Task: estimate the r2SCAN meta-GGA result for intermetallic HfCoIr (space group Imma).
Answer: number of electrons in occupied 5d states per Hf atom 3.1, band center ε_5d − E<sub>F</sub> of occupied Hf states -2.99 eV, number of electrons in occupied 3d states per Co atom 7.7, band center ε_3d − E<sub>F</sub> of occupied Co states -2.79 eV, number of electrons in occupied 5d states per Ir atom 7.9 and band center ε_5d − E<sub>F</sub> of occupied Ir states -3.70 eV

Task: estimate the r2SCAN+rVV10 result for intermetallic Sr<sub>2</sub>Pt<sub>4</sub>InBi<sub>3</sub> (space group P-4m2).
Answer: reflectance at 450 nm 40 %, reflectance at 550 nm 51 %, reflectance at 633 nm 57 % and reflectance at 650 nm 57 %